Relaxed structures from a DFT study of the aqueous equilibrium [Sn(C3H2O4)(H2O)2] + C3H2O4²⁻ ⇌ [Sn(C3H2O4)2]²⁻ + 2 H2O; ligand, in any protonation state: malonate

They can include metastable forms and fragments. Learned potentials proposed many of the starting structures.

A dissolved species (6 C, 4 H, 8 O and 1 Sn atoms, charge -2, singlet), relaxed in B3LYP-D4 in a continuum of water:
19
pbc="F F F"
Sn -0.201 1.137 -1.9
O 3.02 2.485 0.895
C 2.168 1.798 0.3
O 1.45 2.243 -0.663
C 1.943 0.353 0.755
C 1.94 -0.686 -0.36
O 2.725 -1.645 -0.305
O 1.088 -0.55 -1.322
H 0.949 0.323 1.231
H 2.695 0.082 1.503
O -1.224 1.318 0.039
C -1.901 0.464 0.732
O -2.578 0.802 1.715
C -1.829 -1.007 0.34
C -2.25 -1.322 -1.098
O -1.736 -0.623 -2.041
O -3.053 -2.253 -1.294
H -2.43 -1.6 1.036
H -0.775 -1.319 0.436

A dissolved species (6 C, 6 H, 9 O and 1 Sn atoms, charge -2, singlet), relaxed in B3LYP-D4 in a continuum of water:
22
pbc="F F F"
Sn 2.116 0.409 -0.959
O 1.026 -1.418 -1.669
C -0.214 -1.553 -1.998
O -0.684 -2.627 -2.403
C -1.14 -0.347 -1.847
C -0.647 0.966 -2.444
O 0.52 1.404 -2.095
O -1.38 1.596 -3.219
H -1.256 -0.182 -0.763
H -2.122 -0.59 -2.267
O 0.686 0.414 0.735
C 0.917 -0.491 1.631
O 1.903 -1.248 1.581
C -0.113 -0.594 2.733
C -1.366 -1.388 2.295
O -2.416 -1.195 2.965
O -1.251 -2.19 1.33
H 0.321 -1.122 3.596
H -0.421 0.41 3.058
O 2.095 2.98 0.055
H 2.237 3.609 -0.67
H 1.188 3.157 0.354

A dissolved species (6 C, 6 H, 9 O and 1 Sn atoms, charge -2, singlet), relaxed in B3LYP-D4 in a continuum of water:
22
pbc="F F F"
Sn 1.065 -0.543 -1.985
O -1.151 -0.628 -2.01
C -2.013 0.202 -1.521
O -3.234 0.048 -1.66
C -1.5 1.392 -0.713
C -0.395 2.228 -1.351
O 0.662 1.62 -1.79
O -0.515 3.458 -1.404
H -1.082 0.975 0.219
H -2.341 2.042 -0.455
O 0.944 -0.56 0.23
C 0.663 -1.729 0.712
O 0.522 -2.732 -0.011
C 0.481 -1.8 2.211
C -0.95 -1.414 2.656
O -1.843 -1.315 1.775
O -1.118 -1.247 3.894
H 1.195 -1.131 2.713
H 0.667 -2.828 2.557
O 3.318 1.04 -1.076
H 3.952 1.164 -1.8
H 2.672 1.76 -1.191

A dissolved species with 12 outer waters (6 C, 28 H, 20 O and 1 Sn atoms, charge -2, singlet), relaxed in B3LYP-D4 in a continuum of water:
55
pbc="F F F"
Sn -1.933 0.707 -1.673
O 2.172 2.301 -0.776
C 1.223 1.519 -1.017
O 0.104 1.91 -1.485
C 1.41 0.04 -0.699
C 0.851 -0.93 -1.726
O 1.589 -1.8 -2.217
O -0.398 -0.846 -2.044
H 0.875 -0.14 0.249
H 2.472 -0.167 -0.536
O -1.649 0.733 0.515
C -1.811 -0.198 1.399
O -1.908 0.064 2.608
C -1.843 -1.642 0.929
C -2.954 -1.983 -0.063
O -3.147 -1.17 -1.045
O -3.604 -3.026 0.092
H -1.911 -2.311 1.793
H -0.89 -1.841 0.413
O -0.756 -4.82 -1.063
H -0.989 -4.248 -1.84
H -0.388 -5.627 -1.452
O -4.056 -2.456 -3.271
H -3.85 -1.932 -2.456
H -4.189 -1.794 -3.966
O -1.343 -3.195 -3.182
H -2.305 -3.025 -3.288
H -0.987 -2.343 -2.842
O -0.528 2.948 1.855
H 0.005 3.524 1.263
H -0.935 2.263 1.284
O -2.316 -1.843 4.554
H -2.162 -1.17 3.849
H -2.257 -1.346 5.383
O 1.128 4.59 0.271
H 0.504 4.901 -0.418
H 1.572 3.82 -0.163
O 1.457 1.383 3.074
H 0.74 1.93 2.68
H 2.265 1.676 2.596
O 3.654 2.336 1.588
H 3.569 3.296 1.787
H 3.211 2.235 0.717
O 1.063 -3.872 0.854
H 1.883 -3.611 0.383
H 0.445 -4.163 0.147
O -0.59 4.546 -1.953
H -1.538 4.583 -1.753
H -0.344 3.598 -1.827
O 3.385 -3.001 -0.537
H 2.843 -2.522 -1.208
H 3.802 -3.727 -1.024
O 3.138 5.069 2.081
H 2.41 5.098 1.419
H 3.812 5.677 1.741
